[rev-vdW-DF2//r²SCAN+rVV10] amorphous-phase HfOF2, reaction Hf* + 4 F* + SiI4(g) → Hf vacancy + HfF3I(g) + SiFI3(g) at a top Hf atom (originally bonded to 6 F), in-plane supercell area: 1.39 nm2 (remark: r2SCAN+rVV10 missed its lab check on which materials etch; one site of one small amorphous model): ΔE_rxn per atom removed (overall reaction) = 2.11 eV
[r²SCAN+rVV10 on rescaled rev-vdW-DF2 geometries] N migration (inward) at IrSi(011) (Si termination), b < a < c setting, least strongly bound atom of a 5.1 nm⁻² N adlayer (4/cell), the rest staying adsorbed, lowest-energy site ≤ 2.15 Å deep → lowest-energy site 2.15–4.3 Å deep (remark: not checked against measurements; the layer reconstructs the surface, and other reconstructions may be lower; a whole plane shifted sideways, so it may depend on the slab's size; metastable, as a structure with another adatom moved lies lower): overall activation energy (no ZPE) = 1.86 eV